First-principles data

- SCl2 (space group P212121): r²SCAN + SOC SOC-induced valence-band spin splitting 0.00 meV, SOC-induced conduction-band spin splitting 0.00 meV
- vistepite (Mn4SnH2Si4B2O18): r²SCAN+U second-order elastic constant C11 268 GPa, second-order elastic constant C12 75.5 GPa, second-order elastic constant C13 75.9 GPa, second-order elastic constant C22 175 GPa, second-order elastic constant C23 85.8 GPa, second-order elastic constant C33 171 GPa
- GeVSe3 (space group P-1): r²SCAN+rVV10 hole effective mass m_h* at 11° from the b* axis 4.4 m₀, m_h at 8° to [100] 6.3 m₀, hole effective mass at 8° from the normal to the ab plane 26 m₀
- VRuRhGa (space group P4mm): DFT-r2SCAN electronic density of states at the Fermi level N(E_F) 0.63 per eV per atom
- Ag4Ga3Al (space group C2/m): DFT-r2SCAN unscreened Drude plasma energy 7.80 eV, lowest bare plasma energy over all polarisations 6.86 eV, lowest plasmon excitation energy 10.67 eV, localized surface plasmon resonance quality factor −ε_1/ε_2 at 633 nm 1.1, α_s (opaque sample) 19 %, visible light transmittance of a 10 nm film 17 %
- HfTi2Ru (space group Immm): DFT-r2SCAN interband part of Im ε(ω) at a photon energy of 3 eV 16, interband part of Im ε(ω) at a photon energy of 5 eV 12
- GaZr4N2S (space group P-6m2): DFT-r2SCAN average Bader volume of Ga 24.4 Å³, average Bader volume of Zr 13.5 Å³, average Bader volume of N 12.7 Å³, average Bader volume of S 20.4 Å³
- BaAgSbSe3 (space group C2/c): r²SCAN + SOC SOC-induced valence-band spin splitting 0.00 meV, spin-splitting parameter α of the valence band 0.00 eV Å, SOC-induced conduction-band spin splitting 0.00 meV, SOC-induced spin-splitting parameter α (conduction band) 0.00 eV Å
- YPt9In2 (space group P4/mmm): DFT-r2SCAN interband part of Im ε(ω) at a photon energy of 0.5 eV 37, interband part of Im ε(ω) at a photon energy of 0.75 eV 63, interband part of Im ε(ω) at a photon energy of 1 eV 47, interband part of Im ε(ω) at a photon energy of 1.25 eV 26, interband part of Im ε(ω) at a photon energy of 1.5 eV 22, interband part of Im ε(ω) at a photon energy of 2 eV 34
- Ca3IrAl3Si2 (space group P-62m): DFT-r2SCAN G 49.3 GPa, Young modulus 123 GPa, negative ratio of transverse to axial strain 0.24, ρ 4.19 g/cm3, bulk modulus 79.0 GPa, universal anisotropic index 0.54
- TlNpSnCl6 (space group P-31c): r²SCAN+rVV10 E_form -1.7 eV/atom
- Rb4Sc3USe8 (space group R-3m): r²SCAN+rVV10 Sc-3d N(E_F) per eV per Sc atom 0.11, U-6d N(E_F) per eV per U atom 0.078, U-5f N(E_F) per eV per U atom 0.52, Se-4p N(E_F) per eV per Se atom 0.017